{"formula": "CsYZn2Po4", "sg": "P-3m1", "xc": "HSE", "calculated least direct gap [eV]": 0.48}
{"formula": "rhombohedral LuCmO3", "sg": "R-3", "xc": "HSE", "calculated least direct gap [eV]": 4.73}
{"formula": "LiZnSb", "sg": "F-43m", "xc": "HSE", "calculated least direct gap [eV]": 1.51, "density [g/cm³]": 5.00, "energy above competing phases [meV/atom]": -51, "experiment": "LiZnSb (GaGeLi type, P63mc): density 5.222 g/cm³"}
{"formula": "BaPbSe2", "sg": "R-3m", "xc": "r2SCANh", "calculated least direct gap [eV]": 2.43, "density [g/cm³]": 6.33}
{"formula": "BaBiTeS2", "sg": "Pm", "xc": "HSE", "calculated least direct gap [eV]": 0.74}
{"formula": "GaTaO4", "sg": "I41/a", "xc": "HSE", "calculated least direct gap [eV]": 5.29}
{"formula": "orthorhombic As2 K2 Ni1", "sg": "Cmcm", "xc": "HSE", "calculated least direct gap [eV]": 1.41}
{"formula": "monoclinic F6 Rb2 Ti1 V1", "sg": "C2/m", "xc": "HSE", "calculated least direct gap [eV]": 2.37, "density [g/cm³]": 3.57}
{"formula": "tetragonal Ba1 Ge1 Hg1 Se4", "sg": "I-4", "xc": "GGA-PBE", "calculated least direct gap [eV]": 1.06, "experiment": "Ba1 Ge1 Hg1 Se4 (orthorhombic, Ama2): band gap 2.49 eV"}
{"formula": "hexagonal Ba1 Ge1 O6 Te1", "sg": "P-6c2", "xc": "HSE", "calculated least direct gap [eV]": 5.32}
{"formula": "monoclinic O5 Sb2", "sg": "C2/c", "case": "non-spin-polarized", "xc": "r2SCAN+U", "calculated least direct gap [eV]": 1.40}
{"formula": "LiOH", "sg": "P4/nmm", "xc": "r2SCAN+rVV10", "calculated least direct gap [eV]": 4.89}